When AgAuP2Sr2 (P-6m2) is calculated with DFT-r2SCAN, the mean atomic volume is 23.2 Å³ per atom.